| Compound | Symmetry | Theory | Theoretical energy gap [eV] |
|---|---|---|---|
| CCaO3 | Ama2, #40 | SCAN | 5.15 |